Task: estimate the r²SCAN result for CaPdSn2 [Cmcm].
Answer: density of states at the Fermi energy 0.31 per eV per atom